Simulation summary

CaCo₂SiSn (I4mm)
functional: BEEF-vdW
formation energy: -0.35 eV/atom